Computed values

We ran r2SCAN on ZnGa12Al7 (R-3) and found that its interband part of Im ε(ω) at a photon energy of 3 eV is 6.9 and its interband part of Im ε(ω) at a photon energy of 5 eV is 1.5. We ran r2SCAN+U on Mn3O4F2 (#2) and found that its effective mass of electrons at an angle of 11° to [101] is 1.2 mₑ, its effective mass of electrons at an angle of 25° to [10−1] is 1.5 mₑ and its electron effective mass at 18° from the normal to the ac plane is 2.5 mₑ. We ran r2SCAN on EuAmO4 (R-3m) and found that its magnitude of the spin contribution to the europium magnetic moment in the presence of SOC is 5.95 Bohr magnetons, its magnitude of the spin contribution to the americium magnetic moment in the presence of SOC is 3.97 Bohr magnetons, its magnitude of the spin contribution to the oxygen magnetic moment in the presence of SOC is 0.20 Bohr magnetons and its net μ_spin (SOC) is 9.83 μB per formula unit. When PrPt2B2C (I4/mmm) is calculated with r2SCAN, the interband part of Im ε(ω) at a photon energy of 3 eV is 13 and the interband part of Im ε(ω) at a photon energy of 5 eV is 7.2. We ran r2SCAN+rVV10 on AgLi2Br3 (#44) and found that its CBM effective mass is 0.40 mₑ. We ran r2SCAN+rVV10 on ZnO2F2 (#13) and found that its effective mass of electrons in the layer plane is 8.8 mₑ, its electron density-of-states effective mass is 16 mₑ, its CB effective density of states at room temperature is 1.7e+21 cm⁻³, its splitting between the lowest CB and the next like-spin CB is 0.00 eV, its m_h* is 35 mₑ and its effective hole mass in the layer plane is 24 mₑ. We ran r2SCAN on Mo8VNb2 (#1) and found that its volume-specific absorption cross-section σ_abs/V of a small sphere in H₂O (400–700 nm) is 10 μm²/μm³ and its volume-specific absorption cross-section σ_abs/V of a small sphere in H₂O (700–1350 nm) is 3.6 μm²/μm³. We ran r2SCAN on LaPd3Al5 (Cmcm) and found that its La 5d orbital occupancy per atom is 1.9, its occupied La 5d band centre relative to E_F is -1.96 eV, its La 4f orbital occupancy per atom is 0.1, its occupied La 4f band centre relative to E_F is -1.61 eV, its Pd 4d orbital occupancy per atom is 9.3 and its occupied Pd 4d band centre relative to E_F is -4.04 eV. When Lu2EuF8 (#12) is calculated with r2SCAN, the magnetization M is 0.6 μB per atom. We ran HSE06 on C6H5Ag2ClO5S (P21/c) and found that its calculated min. direct gap is 3.60 eV and its calculated energy gap including spin-orbit interaction is 3.59 eV. When InRh2La6 (#12) is calculated with r2SCAN, the free-carrier plasma energy without interband screening is 2.80 eV, the lowest bare plasma energy over all polarisations is 2.70 eV, the first (lowest) plasmon energy is 10.96 eV, the LSPR quality factor −ε′/ε″ (λ = 633 nm) is 0.20, the α_s (opaque sample) is 39 % and the visible light transmittance of a 10 nm film is 23 %. We ran r2SCAN+rVV10 on LaTl5S4 (#12) and found that its V/N is 29 Å³ per atom. We ran r2SCAN on TaSc2 (#12) and found that its maximum ρλ over the transport axes is 33.8 ×10⁻¹⁶ Ω m². We ran r2SCAN on Pt3PdS4 (#84) and found that its Pd 4d orbital occupancy per atom is 8.9, its centroid of the occupied Pd 4d PDOS (E_VBM = 0) is -2.73 eV, its Pt 5d orbital occupancy per atom is 8.7, its centroid of the occupied Pt 5d PDOS (E_VBM = 0) is -2.95 eV, its S 3p orbital occupancy per atom is 4.4 and its centroid of the occupied S 3p PDOS (E_VBM = 0) is -4.65 eV. When TiO (#6) is calculated with r2SCAN+U, the magnetization M is 0.0 μB per atom. We ran r2SCAN on PbPtLuLi (#216) and found that its interband part of Im ε(ω) at a photon energy of 0.5 eV is 13, its interband part of Im ε(ω) at a photon energy of 0.75 eV is 14, its interband part of Im ε(ω) at a photon energy of 1 eV is 12, its interband part of Im ε(ω) at a photon energy of 1.25 eV is 11, its interband part of Im ε(ω) at a photon energy of 1.5 eV is 13 and its interband part of Im ε(ω) at a photon energy of 2 eV is 20. We ran r2SCAN+rVV10 on C18H15CrNO3 (#2) and found that its avg. Bader vol. (N) is 15.4 Å^3, its avg. Bader vol. (H) is 6.4 Å^3, its avg. Bader vol. (Cr) is 9.1 Å^3, its avg. Bader vol. (C) is 10.5 Å^3 and its avg. Bader vol. (O) is 19.8 Å^3. We ran r2SCAN on Sc2MgSn2 (Cmc21) and found that its formation energy is -0.5 eV per atom. We ran r2SCAN on Pt3Co7 (#12) and found that its total DOS at the Fermi energy calculated with SOC is 0.71 per eV per atom and its cohesive energy per atom with spin-orbit coupling (SOC) is 4.86 eV per atom. When In5Mg6Ge (#10) is calculated with r2SCAN, the V/N is 22 Å³ per atom. We ran r2SCAN+U+rVV10 on MoRbBr6 (#15) and found that its effective mass of electrons at an angle of 3° to the normal of the (100) plane is 0.34 mₑ, its electron effective mass m_e* along the b direction is 0.52 mₑ and its effective mass of electrons at an angle of 3° to the crystallographic c axis is 5.7 mₑ. When PtY5S4 (#139) is calculated with r2SCAN, the free-carrier plasma energy without interband screening is 4.23 eV, the lowest bare plasma energy over all polarisations is 3.26 eV, the first (lowest) plasmon energy is 13.22 eV, the LSPR quality factor −ε′/ε″ (λ = 633 nm) is 0.95, the α_s (opaque sample) is 41 % and the visible light transmittance of a 10 nm film is 66 %. We ran r2SCAN+rVV10 on PaTm3Cs3S8 (#166) (remark: 4f levels left out) and found that its E above hull is 2 meV per atom, its calculated density is 5.18 g/cm^3, its total moment (4f moments not included) is 0.00 μB per formula unit and its SOC-corrected formation energy is -2.117 eV per atom. We ran r2SCAN+rVV10 on La3PSe2 (#71) and found that its interband part of Im ε(ω) at a photon energy of 0.5 eV is 18, its interband part of Im ε(ω) at a photon energy of 0.75 eV is 4.8, its interband part of Im ε(ω) at a photon energy of 1 eV is 1.7, its interband part of Im ε(ω) at a photon energy of 1.25 eV is 0.99, its interband part of Im ε(ω) at a photon energy of 1.5 eV is 0.77 and its interband part of Im ε(ω) at a photon energy of 2 eV is 1.2.